According to r2SCAN+SOC, holes in YSe2 (P21/c) (remark: The undoped crystal's own electrons and holes change the coefficient by 10 μV/K or more up to 10¹⁹ per cm³ at 600 K and up to 10¹⁹ at 900 K, and the second set's often at heavier doping and lower temperature too. Those values hang on the gap, and on giving electrons and holes the same relaxation time. r2SCAN usually makes a gap too narrow. HSE06 gives these bands a gap of 0.54 eV) has a 300 K Seebeck coefficient when doped to 1e+18 carriers per cubic centimeter of 534 μV K⁻¹, a 300 K Seebeck coefficient when doped to 1e+19 carriers per cubic centimeter of 342 μV K⁻¹, a 300 K Seebeck coefficient when doped to 1e+20 carriers per cubic centimeter of 148 μV K⁻¹ and a 300 K Seebeck coefficient when doped to 1e+21 carriers per cubic centimeter of 20 μV K⁻¹.

According to r2SCAN+SOC, electrons as charge carriers in Cu2Ga2SeS3 (C2) has a 300 K Seebeck coefficient when doped to 1e+18 carriers per cubic centimeter of -258 μV K⁻¹, a 300 K Seebeck coefficient when doped to 1e+19 carriers per cubic centimeter of -98 μV K⁻¹ and a 300 K Seebeck coefficient when doped to 1e+20 carriers per cubic centimeter of -28 μV K⁻¹.

At the HSE06+SOC level, holes in Ag2GeSe2S (Cmc2_1) shows a 300 K Seebeck coefficient when doped to 1e+18 carriers per cubic centimeter of 517 μV K⁻¹, a 300 K Seebeck coefficient when doped to 1e+19 carriers per cubic centimeter of 320 μV K⁻¹, a 300 K Seebeck coefficient when doped to 1e+20 carriers per cubic centimeter of 138 μV K⁻¹ and a 300 K Seebeck coefficient when doped to 1e+21 carriers per cubic centimeter of 48 μV K⁻¹.

According to r2SCAN+SOC, holes in BeCdSi2As4 (I-4) has a 300 K Seebeck coefficient when doped to 1e+18 carriers per cubic centimeter of 405 μV K⁻¹, a 300 K Seebeck coefficient when doped to 1e+19 carriers per cubic centimeter of 235 μV K⁻¹, a 300 K Seebeck coefficient when doped to 1e+20 carriers per cubic centimeter of 121 μV K⁻¹ and a 300 K Seebeck coefficient when doped to 1e+21 carriers per cubic centimeter of 55 μV K⁻¹.

According to r2SCAN+SOC, holes in ScGaAl2O6 (C2/c) has a 300 K Seebeck coefficient when doped to 1e+18 carriers per cubic centimeter of 676 μV K⁻¹, a 300 K Seebeck coefficient when doped to 1e+19 carriers per cubic centimeter of 478 μV K⁻¹, a 300 K Seebeck coefficient when doped to 1e+20 carriers per cubic centimeter of 285 μV K⁻¹ and a 300 K Seebeck coefficient when doped to 1e+21 carriers per cubic centimeter of 124 μV K⁻¹.

At the HSE06+SOC level, electrons as charge carriers in InGaAsP (R3m) shows a 300 K Seebeck coefficient when doped to 1e+18 carriers per cubic centimeter of -189 μV K⁻¹, a 300 K Seebeck coefficient when doped to 1e+19 carriers per cubic centimeter of -64 μV K⁻¹ and a 300 K Seebeck coefficient when doped to 1e+20 carriers per cubic centimeter of -30 μV K⁻¹.

According to HSE06+SOC, electrons as charge carriers in Ba3GeO4 (Pmn2_1) has a 300 K Seebeck coefficient when doped to 1e+18 carriers per cubic centimeter of -586 μV K⁻¹, a 300 K Seebeck coefficient when doped to 1e+19 carriers per cubic centimeter of -390 μV K⁻¹, a 300 K Seebeck coefficient when doped to 1e+20 carriers per cubic centimeter of -206 μV K⁻¹ and a 300 K Seebeck coefficient when doped to 1e+21 carriers per cubic centimeter of -83 μV K⁻¹.

At the r2SCAN+SOC level, electrons as charge carriers in Sc4C3 (I-43d) (remark: The undoped crystal's own electrons and holes change the coefficient by 10 μV/K or more up to 10¹⁸ per cm³ at 600 K and up to 10¹⁹ at 900 K, and the second set's often at heavier doping and lower temperature too. Those values, of which some even have their sign reversed, hang on the gap, and on giving electrons and holes the same relaxation time. r2SCAN usually makes a gap too narrow. HSE06 gives these bands a gap of 1.01 eV) shows a 300 K Seebeck coefficient when doped to 1e+18 carriers per cubic centimeter of -482 μV K⁻¹, a 300 K Seebeck coefficient when doped to 1e+19 carriers per cubic centimeter of -288 μV K⁻¹, a 300 K Seebeck coefficient when doped to 1e+20 carriers per cubic centimeter of -126 μV K⁻¹ and a 300 K Seebeck coefficient when doped to 1e+21 carriers per cubic centimeter of -60 μV K⁻¹.

According to r2SCAN+SOC, holes in Bi(BF4)3 (P6_3/m) (remark: The holes are so heavy that they may hop rather than move in bands, which the calculation assumes) has a 300 K Seebeck coefficient when doped to 1e+18 carriers per cubic centimeter of 781 μV K⁻¹, a 300 K Seebeck coefficient when doped to 1e+19 carriers per cubic centimeter of 583 μV K⁻¹, a 300 K Seebeck coefficient when doped to 1e+20 carriers per cubic centimeter of 384 μV K⁻¹ and a 300 K Seebeck coefficient when doped to 1e+21 carriers per cubic centimeter of 178 μV K⁻¹.

According to HSE06+SOC, holes in InPO4 (Pnma) has a 300 K Seebeck coefficient when doped to 1e+18 carriers per cubic centimeter of 684 μV K⁻¹, a 300 K Seebeck coefficient when doped to 1e+19 carriers per cubic centimeter of 485 μV K⁻¹, a 300 K Seebeck coefficient when doped to 1e+20 carriers per cubic centimeter of 288 μV K⁻¹ and a 300 K Seebeck coefficient when doped to 1e+21 carriers per cubic centimeter of 114 μV K⁻¹.

At the HSE06+SOC level, electrons in Ca2Sb2S5 (P21/c) shows a 300 K Seebeck coefficient when doped to 1e+18 carriers per cubic centimeter of -545 μV K⁻¹, a 300 K Seebeck coefficient when doped to 1e+19 carriers per cubic centimeter of -347 μV K⁻¹, a 300 K Seebeck coefficient when doped to 1e+20 carriers per cubic centimeter of -156 μV K⁻¹ and a 300 K Seebeck coefficient when doped to 1e+21 carriers per cubic centimeter of -11 μV K⁻¹.

At the r2SCAN+SOC level, electrons as charge carriers in hexagonal BaBr2 (P-62m) shows a 300 K Seebeck coefficient when doped to 1e+18 carriers per cubic centimeter of -422 μV K⁻¹, a 300 K Seebeck coefficient when doped to 1e+19 carriers per cubic centimeter of -230 μV K⁻¹ and a 300 K Seebeck coefficient when doped to 1e+20 carriers per cubic centimeter of -78 μV K⁻¹.

According to r2SCAN+SOC, electrons as charge carriers in Nd2Zn6Ge3 (P-62m) (remark: The undoped crystal's own electrons and holes change the coefficient by 10 μV/K or more up to 10²¹ per cm³ at 300 K, up to 10²¹ at 600 K and up to 10²¹ at 900 K, and the second set's often at heavier doping and lower temperature too. Those values hang on the overlap, and on giving electrons and holes the same relaxation time. r2SCAN can close a real gap) has a 300 K Seebeck coefficient when doped to 1e+18 carriers per cubic centimeter of -17 μV K⁻¹, a 300 K Seebeck coefficient when doped to 1e+19 carriers per cubic centimeter of -17 μV K⁻¹, a 300 K Seebeck coefficient when doped to 1e+20 carriers per cubic centimeter of -18 μV K⁻¹ and a 300 K Seebeck coefficient when doped to 1e+21 carriers per cubic centimeter of -14 μV K⁻¹.

At the r2SCAN+SOC level, holes in NaGaCl4 (P2_12_12_1) (remark: The holes are so heavy that they may hop rather than move in bands, which the calculation assumes) shows a 300 K Seebeck coefficient when doped to 1e+18 carriers per cubic centimeter of 730 μV K⁻¹, a 300 K Seebeck coefficient when doped to 1e+19 carriers per cubic centimeter of 532 μV K⁻¹, a 300 K Seebeck coefficient when doped to 1e+20 carriers per cubic centimeter of 336 μV K⁻¹ and a 300 K Seebeck coefficient when doped to 1e+21 carriers per cubic centimeter of 153 μV K⁻¹.

According to r2SCAN+SOC, holes in LiHgPO4 (P-42_1m) has a 300 K Seebeck coefficient when doped to 1e+18 carriers per cubic centimeter of 714 μV K⁻¹, a 300 K Seebeck coefficient when doped to 1e+19 carriers per cubic centimeter of 516 μV K⁻¹, a 300 K Seebeck coefficient when doped to 1e+20 carriers per cubic centimeter of 320 μV K⁻¹ and a 300 K Seebeck coefficient when doped to 1e+21 carriers per cubic centimeter of 135 μV K⁻¹.

According to HSE06+SOC, electrons in Ba2Pt3O8 (C2/m) has a 300 K Seebeck coefficient when doped to 1e+18 carriers per cubic centimeter of -689 μV K⁻¹, a 300 K Seebeck coefficient when doped to 1e+19 carriers per cubic centimeter of -490 μV K⁻¹, a 300 K Seebeck coefficient when doped to 1e+20 carriers per cubic centimeter of -293 μV K⁻¹ and a 300 K Seebeck coefficient when doped to 1e+21 carriers per cubic centimeter of -104 μV K⁻¹.